Simulation summary

One H2 molecule in a-SiCN:H with 21 at.% H (modeled as Si46N32C26H28) (at the diffusion bottleneck of one model cell, within a ring of 8 silicon, 4 carbon and 4 nitrogen atoms, centred 1.62 Å from the nearest atom of the undistorted glass, with a closest contact of 1.57 Å between H and H) was studied in r²SCAN on r²SCAN+rVV10 geometries (remark: not checked against measurements; the glass is a bond-switching model; for the intact gas, which may also react with the glass), where its activation energy of permeability (peak of the lowest-barrier path across the glass, gas-phase reference) equals 0.68 eV and its bottleneck energy of the easiest diffusion path through the glass, relative to the most stable site equals 0.73 eV.
A Sb dopant on an Al site in monoclinic ordered Ga0.125Al0.875N (space group Cm, monoclinic) (ordered compound, not a random alloy, Wyckoff site 4b, 4 × N at d_avg = 1.89 Å) was studied in G0W0@r²SCAN + r²SCAN relaxation energies (remark: the host's gap may be too narrow; not converged with the cell's size; not checked against measurements), where its donor level (+1/0) above Ev equals 3.41 eV.
Within DD-PBE0 on r²SCAN geometries, a single interstitial Co atom in a-TiO2 (charge state +2, EF at midgap, averaged over the lowest-energy site of each cell) (remark: not checked against measurements; a learned potential made the glass) is found to have a solution energy relative to a free Co atom of -6.09 eV.
gaseous Ir(EtCp)(chd) (chd: 1,3-cyclohexadiene) was studied in ωB97M-V//PBE0-D3(BJ), where its multiplicity (2S + 1) of the ground state equals 1.
An In atom (neighbours O at 2.05, 2.06, 2.19, 2.24 and 2.30 Å; nearest metal Zn at 3.06 Å; 4.37 Å from the defect) at an O vacancy (charge +1; the missing O was bonded to 1 Ga and 2 Zn; nearest metals Ga at 1.8 Å, Zn at 2.0 Å, Zn at 2.3 Å, Zn at 3.1 Å and Zn at 3.1 Å) in amorphous InGaZnO_x (In/Ga/Zn molar ratio 1/1/4) was studied in HSE06 on r²SCAN geometries (remark: not checked against measurements; a learned potential made the glass; this method's Ga and In couplings were 30 to 70% too small in two measured radicals; the isotropic part lacks core polarization; this form is never the stable one in HSE06), where its isotropic hyperfine interaction with the indium-115 nucleus equals 47.4 MHz, its ¹¹⁵In HFCC (smallest-magnitude principal component) equals 45.4 MHz, its principal hyperfine parameter Aii of ¹¹⁵In (second largest in magnitude) equals 45.6 MHz and its largest-magnitude principal value of the ¹¹⁵In hyperfine tensor equals 51.4 MHz.
the reaction SiF2* → SiF* + F* on Ni/Si-terminated NiSi(010) (axes b < a < c) was studied in harmonic transition-state theory on RPBE//rev-vdW-DF2, where its base-10 logarithm of the forward reaction rate constant in s⁻¹ at 200 °C equals 9.2, its base-10 logarithm of the forward reaction rate constant in s⁻¹ at 300 °C equals 9.7, its base-10 logarithm of the forward reaction rate constant in s⁻¹ at 400 °C equals 10.1, its log₁₀(k_−1/s⁻¹), reverse step, per site with θ = 1 for each reacting adsorbate, T = 300 °C equals 6.4 and its log10 of the reactive sticking probability at 300 °C equals 0.0.
the gas-phase reaction TiF2Cl2 → TiFCl2 + F was studied in ωB97M-V//PBE0-D3(BJ), where its DH_298 (bond dissociation enthalpy) equals 517.3 kJ mol⁻¹, its ΔGr at 298 K and 1 bar equals 474 kJ mol⁻¹, its ΔGr at 500 K and 1 bar equals 444 kJ mol⁻¹ and its ΔGr at 700 K and 1 bar equals 415 kJ mol⁻¹.
Within RPBE ΔSCF on r²SCAN+rVV10 geometries, a Cl atom (in Cl4Ta; bonded to Ta, and to Ru of the surface; one of 3 alike) of the adsorbed product of the step TaCl5 → TaCl4* + Cl* on bare (0001)-oriented ruthenium surface (adsorbed at a surface density of 0.99 × 10¹⁴ per cm²) (remark: its lab check passed, but had no case like this; the product may have lower forms) is found to have a Cl 2p3/2 core-level binding energy (CLBE, Fermi-level reference, aligned to one measured peak) of 198.86 eV.
Within vdW-DF2, MoO2Cl2 adsorbed on bare W(110) (coverage 0.88 per nm², reacted: split into MoO2Cl (on W) and Cl (on W), 1 Mo-Cl bond opened) (remark: the same calculation in r2SCAN+rVV10 missed its lab check; other products may be lower) is found to have an adsorption energy with surface reaction, referenced to the gas-phase molecule (exothermic negative) of -3.73 eV.
Within HSE06 (partly with r²SCAN force constants) + T-matrix and Boltzmann transport, a Mg substitutional in Ge (defect charge -2, carrier-phonon scattering not included) (remark: the same calculation in r2SCAN missed its lab check on dopants that give free carriers) is found to have a defect concentration at which κ_latt(300 K) is 10% below its defect-free value of 7.9e+18 per cm³ and a defect concentration at which κ_latt(300 K) is 50% below its defect-free value of 1.6e+20 per cm³.
Within LAK on r²SCAN geometries, an In atom (bonded to 4 O; 3.01 Å from the defect) at an O vacancy (charge +2; the missing O was bonded to 2 In and 1 Zn; nearest metals In at 2.2 Å, Ga at 2.4 Å, Zn at 2.7 Å, Ga at 3.0 Å and In at 3.0 Å) in am-InGaZnO4 (remark: such values missed their lab check, which had only other elements; a learned potential made the glass) is found to have a ¹¹⁵In NQCC (C_Q) of 415 MHz.
Y/Nb co-substituted HfO2 (monoclinic, P21/c) with cation fractions of 6.25% and 6.25%, respectively (lattice-matched to the polar phase's (001) plane under +2% biaxial strain, own minimum-energy orientation, cation disorder from a single Hf28Y2Nb2O64 SQS) was studied in DFT-PBEsol (remark: not checked against measurements), where its computed band-gap energy (counting any defect levels) equals 3.01 eV.
Al on Ga's site in zinc-blende GaAs (space group F-43m) (neutral) was studied in DFT-PBEsol, where its onsite force constant Φii of the aluminum atom along any direction equals 9.7 eV/Å².
Within DFT-PBEsol, polar orthorhombic (Pca21) HfO2 with Ti on 25% of the cation sites (stress-free, one quasi-random Hf24Ti8O64 cell, uniform polarization reversal with oxygen crossing the cation planes, through Pbcm) (remark: the same calculation in r2SCAN+rVV10 missed its lab check; real films switch at far lower fields) is found to have an intrinsic Ec from the steepest slope of the path (forward) of 14.8 MV/cm and a homogeneous-switching coercive field from the path's steepest slope, backward of 14.8 MV/cm.
The reaction Si-F + HCl → Si-Cl + HF of one molecule with one Si-F bond in fluorosilicate glass (SiOF) with 7 atomic percent fluorine (model composition Si36F8O68) (at one 1.58 Å bond picked as typical, with the attacked Si bonded to F at 1.58, O at 1.60, O at 1.60 and O at 1.62 Å, and the leaving F to 1 Si, in the product) was studied in r²SCAN+rVV10 (remark: the glass is a bond-switching model), where its interatomic distance from the attacked Si center to the Cl of the reacting molecule equals 2.02 Å.
Within r²SCAN+rVV10, O diffusion along the coincidence interface of Rh(111) with two sheets of graphene (surface cell ratio 13:16, relative rotation 13.9°, residual graphene strain -1.6% / -1.6%) (remark: the same calculation in r2SCAN missed its lab check; an idealized interface) is found to have a segregation energy referenced to the solute's lowest-energy site in bulk Rh (negative values favor segregation) of -3.02 eV.
the reaction Mo(PhEt)2(g) → Mo(s) + 3/2 cyclo[C(CHCH2)CHCHCHCHCH](g) + 2 C2H4(g) (PhEt: ethylbenzene) was studied in rev-vdW-DF2 (remark: this method missed its lab check, putting depositions too far uphill), where its reaction energy (electronic) equals 1.72 eV, its Gibbs free energy change at 200 °C for gaseous reactants and products each at 1 bar equals -0.67 eV, its Gibbs free energy change at 300 °C for gaseous reactants and products each at 1 bar equals -1.13 eV and its Gibbs free energy change at 400 °C for gaseous reactants and products each at 1 bar equals -1.58 eV.
Within ωB97X-D3(BJ), gaseous ZrF(OH)2⁺ (singlet, cation of: fluorodihydroxozirconium) is found to have a d(Zr–F) of 1.867 Å, a distance between the central Zr atom and a coordinating O atom of 1.860 Å, a F–Zr–O angle of 112 deg and a θ_O-Zr-O of 113 deg.
Within r²SCAN+rVV10//rev-vdW-DF2, the reaction Al(Me-amd)(C2H5)* → Al(Me-amd)* + C2H5* on Al/Sc-terminated Al3Sc(111) (Me-amd: N,N'-dimethylacetamidinate) (remark: this method puts whole depositions too far uphill) is found to have a reaction energy E_rxn, non-interacting separate adsorbates of 0.17 eV.
A Cl atom (in C2H6ClSi; bonded to Si; accepting an H bond from N) of the adsorbed product of the step N-H* + SiMe3Cl → N-SiMe2Cl* + CH4 on β-Si3N4(0001) with 6.0 NH2 and 6.0 NH per nm² (coverage 0.67 per nm²) was studied in PBEsol ΔSCF on r²SCAN+rVV10 geometries (remark: not checked against measurements; the product may have lower forms), where its ΔBE(Cl 2p3/2) relative to gas-phase (CH3)3SiCl (Cl bonded to Si) equals -1.60 eV.
the fragmentation of an isolated ScH2(NH2) molecule into ScH2⁻ and NH2 upon electron attachment was studied in ωB97M-V//ωB97X-D3(BJ) (remark: not checked against measurements; spin-contaminated), where its thermochemical threshold Eth(0 K) equals 3.70 eV.
3C-SiC (F-43m) with Ga on 3.7% of the Si sites (1.8×10²¹ cm⁻³) (periodic array of neutral dopants, at the undoped r2SCAN lattice, no spin-orbit coupling) was studied in LAK on r²SCAN geometries (remark: the same calculation in HSE06 missed its lab check), where its m_opt (pristine host, rigid-band model, equal hole density) equals 0.715 mₑ and its unscreened plasma frequency ħω_p (rigid-band model of the undoped host, same hole density) equals 1.86 eV.
An O atom (bonded to 3 In; to 4 In without the defect; 3.22 Å from the defect) at interstitial H (charge -1; as H on metal; nearest metals In at 1.8 Å, Ga at 1.9 Å, In at 2.8 Å, In at 3.0 Å and In at 3.2 Å) in amorphous InGaZnO_x (In/Ga/Zn molar ratio 3/1/1) was studied in DFT-r2SCAN (remark: not checked against measurements; a learned potential made the glass; usually not the lowest form at this charge; without the cell's charged background, about 0.2 eV higher per unit of positive charge; with the core hole its sign may differ), where its O 1s binding energy shift in the initial-state approximation, relative to the O mean in the pristine film equals -0.22 eV and its defect-induced initial-state shift in the O 1s binding energy of the same atom equals -0.25 eV.
B replacing Si at the coincidence heterointerface of CoSi(001) in the B20 structure and the Ti-terminated (111) face of TiN (1 solute per 1.15 nm², 6:15 surface unit cell match, twist angle 0°, TiN strain 1.5% and -2.4%) was studied in DFT-PBEsol (remark: the same calculation in r2SCAN missed its lab check; an idealized interface, with no sites tried inside the TiN; the interface was relaxed in a higher electronic state; the conductor would break within itself first), where its Rice-Wang change in work of separation per solute atom, solute on the CoSi fracture surface (negative if embrittling) equals 0.95 eV.